Calculated properties

compound	system	method	remark	result
gaseous VO(NH2)2	name: diamidooxovanadium	ωB97M-V//ωB97X-D3(BJ)	-	vanadium 3d content of the orbital vacated by vertical electron removal 78 %; vanadium 4s content of the orbital vacated by vertical electron removal 12 %; nitrogen 2p content of the orbital vacated by vertical electron removal 4 %; r_rms (ionized orbital, vertical ionization) 1.1 angstrom
gaseous V(SiH3)Cl3	name: trichloro(silyl)vanadium	ωB97M-V//ωB97X-D3(BJ)	-	vanadium 3d content of the orbital vacated by vertical electron removal 80 %; chlorine 3p content of the orbital vacated by vertical electron removal 16 %; r_rms (ionized orbital, vertical ionization) 1.2 angstrom
gaseous V(NMe2)4	name: tetrakis(dimethylamido)vanadium	ωB97M-V//ωB97X-D3(BJ)	-	vanadium 3d content of the orbital vacated by vertical electron removal 93 %; carbon 2p content of the orbital vacated by vertical electron removal 4 %; r_rms (ionized orbital, vertical ionization) 1.1 angstrom
gaseous VMe4	name: tetramethylvanadium	ωB97M-V//ωB97X-D3(BJ)	-	vanadium 3d content of the orbital vacated by vertical electron removal 92 %; hydrogen 1s content of the orbital vacated by vertical electron removal 6 %; r_rms (ionized orbital, vertical ionization) 1.1 angstrom
gaseous VF4	name: vanadium tetrafluoride	ωB97M-V//ωB97X-D3(BJ)	a structure keeps a stray imaginary mode	vanadium 3d content of the orbital vacated by vertical electron removal 69 %; fluorine 2p content of the orbital vacated by vertical electron removal 25 %; portion of the vertically ionised orbital falling outside the shells occupied in the free atoms 6 %; r_rms (ionized orbital, vertical ionization) 1.1 angstrom
gaseous VO(OiPr)	name: isopropoxooxovanadium	ωB97M-V//ωB97X-D3(BJ)	-	vanadium 3d content of the orbital vacated by vertical electron removal 93 %; oxygen 2p content of the orbital vacated by vertical electron removal 4 %; r_rms (ionized orbital, vertical ionization) 1.0 angstrom
gaseous VCl3(NMe2)	name: trichloro(dimethylamido)vanadium	ωB97M-V//ωB97X-D3(BJ)	spin-contaminated	vanadium 3d content of the orbital vacated by vertical electron removal 77 %; chlorine 3p content of the orbital vacated by vertical electron removal 18 %; r_rms (ionized orbital, vertical ionization) 1.3 angstrom
gaseous V(OiPr)2	name: diisopropoxovanadium	ωB97M-V//ωB97X-D3(BJ)	-	vanadium 3d content of the orbital vacated by vertical electron removal 54 %; vanadium 4s content of the orbital vacated by vertical electron removal 41 %; r_rms (ionized orbital, vertical ionization) 1.4 angstrom